DFT results

MgCu2GeTe4 (space group I-42m, No. 121), at 8 GPa | r2SCAN meta-GGA | a-axis length 5.940 Å | lattice parameter c 11.43 Å | density 6.045 g/cm^3 | average nearest-neighbor distance 2.508 Å | shortest Ge–X distance (X in the first shell) 2.547 Å | maximum distance from Ge to its first-shell neighbors 2.547 Å
Rb3K3Hg3Te2Se (space group Imm2, No. 44), at 4 GPa | r2SCAN meta-GGA | a-axis length 5.567 Å | b lattice parameter 16.75 Å | lattice parameter c 7.942 Å | density 5.872 g/cm^3 | average nearest-neighbor distance 3.338 Å | shortest Rb–X distance (X in the first shell) 3.273 Å
NbSn3S8 (space group P-3m1, No. 164) | r2SCAN+D3(BJ) | a-axis length 7.308 Å | lattice parameter c 5.857 Å | density 4.325 g/cm^3 | average nearest-neighbor distance 2.522 Å | shortest S–X distance (X in the first shell) 2.490 Å | maximum distance from S to its first-shell neighbors 2.582 Å
RbKPdBr4 (space group Pmmm, No. 47) | HSE06 hybrid DFT | a-axis length 4.492 Å | b lattice parameter 7.500 Å | lattice parameter c 7.724 Å | density 3.514 g/cm^3 | average nearest-neighbor distance 2.754 Å | average distance from Br to the nearest atom 2.450 Å